{"formula": "SnAg2SrS3Se", "sg": "P2, no. 3", "xc": "DFT-PBEsol", "ΔE_f [eV/atom]": -0.72}